Computed values

BaYZn2Ge2 (space group P-3m1), (11-20) surface, 8.5 Å film
functional: PET-OMat-S (machine-learned potential)
specific surface energy: 0.7 J/m^2

NaBaAgSnSe4 (space group I-4), Ca substituting for Na, 1 in 4
functional: PBEsol
energy of substitution: -0.5 eV

CdZnSSe (space group P-4m2, #115), Te substitutional on S (Te_S), on 1 of 8 sublattice sites
functional: PBEsol
energy of substitution: 0.9 eV

Hf₂VS₆ (space group R-3, #148), two-dimensional crystal, thickness 1 layer
functional: r2SCAN+D3(BJ)
average distance from each atom to its closest neighbor: 2.442 angstrom
vertical distance between the top and bottom atoms: 2.854 angstrom
unit cell dimension a: 6.117 angstrom

Nb2VAu2 (space group I4/mmm), (001) surface, 22.8 Å film
functional: mBEEF
electron work function: 4.9 eV

Cs₃CuF₆ (space group P-1, #2), neutral Cs vacancy (V_Cs) (8-fold site), supercell size: 30 atoms
functional: r2SCAN
total spin moment ms of the cell: 5 μ_B
maximum spin magnetic moment on a single atom: 1.113 μ_B

YFe₄Sn₆ (space group I-42m, #121), (001) surface, slab thickness = 9.4 Å
functional: BEEF-vdW
net spin moment: 0.8 Bohr magnetons per atom

Sr2AgCuBiAs (space group Cm)
functional: PET-OMat-S (machine-learned potential)
transverse wave speed cT in a polycrystalline solid: 2.001 km s⁻¹
elastic Debye temperature θD: 220.6 K

Ti₂CoCu (space group Fm-3m, #225)
functional: HSE06
theoretical band-gap energy: 0.0 eV

Fe₂PdAl₂B₂ (space group Cmmm, #65)
functional: PBEsol
polycrystalline P-wave velocity: 6.918 km s⁻¹
transverse wave speed cT in a polycrystalline solid: 3.793 km s⁻¹
elastic Debye temperature θD: 577.8 K

Nb₂VW (space group P4/mmm, #123), Mn substitutional on vanadium (Mn_V), on 1 of 8 sublattice sites
functional: r2SCAN
remark: not the ground state; doubtful
energy of substitution: 0.1 eV

trigonal tellurium, (0001) surface, slab thickness = 7.9 Å
functional: SevenNet-l3i5 (machine-learned potential)
specific surface energy: 0.2 J/m^2

Ni₃Cu₂Al (space group P-3m1, #164)
functional: BEEF-vdW
remark: doubtful: it includes the strain energy of another functional's geometry
ΔEf: -0.2 eV atom⁻¹

Ca₃CoMnO₆ (space group R-3c, #167)
functional: r2SCAN
net spin moment: 0.5 Bohr magnetons per atom

CaMgScIn (space group F-43m, #216)
functional: vdW-DF3-opt2
density of states N(E) averaged over approximately EF ± 0.4 eV: 0.710 states/eV per atom

TiCu₂ (space group Cmcm, #63), (100) surface, slab thickness = 7.9 Å
functional: PBEsol
density of states N(E) averaged over approximately EF ± 0.4 eV: 1.059 states/eV per atom

Rb₂Li₄Br₅Cl (space group C2, #5)
functional: HSE06
ΔEf: -1.8 eV atom⁻¹

PbZrO3 (space group P21/c)
functional: HSE06
theoretical largest gap near EF: 3.965 eV
theoretical energy of the lowest unoccupied state relative to the highest occupied state: 3.965 eV

NbPdGa (space group I4mm), (110) surface, 8.2 Å film
functional: PBEsol
density of states N(E) averaged over approximately EF ± 0.2 eV: 0.672 states/eV per atom

Ag₃Cu (space group R-3m, #166), (11-20) surface, slab thickness = 4.2 Å
functional: vdW-DF-cx
density of states N(E) averaged over approximately EF ± 0.2 eV: 0.277 states/eV per atom

In₆N₃PAs₂ (space group P31m, #157)
functional: SevenNet-l3i5 (machine-learned potential)
bulk modulus B: 72 GPa

HgBi₂ (space group P-3m1, #164), (0001) surface, slab thickness = 10.7 Å
functional: r2SCAN+D4
electron work function: 4.3 eV

TaCu₂Al (space group P4mm, #99)
functional: r2SCAN
density of states N(E) averaged over approximately EF ± 0.2 eV: 0.351 states/eV per atom
⟨vF⟩: 6.248 10⁵ m/s

Ti2NbCN2 (space group I4mm), (110) surface, 4.3 Å film
functional: PET-OMat-S (machine-learned potential)
specific surface energy: 1.3 J/m^2